DFT results

crystal & system & theory & remark & O K-edge absorption centroid shift relative to the same atom without the defect, averaged over 12 sites [eV] & O K-edge XANES centroid shift vs. the same atom without the defect (min of 12 sites) [eV] & O K-edge absorption centroid shift relative to the same atom without the defect, maximum over 12 sites [eV] & site-to-site variation in the centroid shift of the oxygen K-edge absorption spectrum (1σ, 12 sites) [eV] \\
\hline
a-InGaZnO (In:Ga:Zn = 4:1:1) & O atom (of those within 4 Å) whose 1s level changes most at an O vacancy (charge 0) & r²SCAN with half a core hole & such values missed their lab check; a learned potential made the glass; some sites may ionize in a larger cell; some sites aren't minima in HSE06; some sites include a lasting rearrangement of the glass & -0.20 & -0.47 & 0.07 & 0.20 \\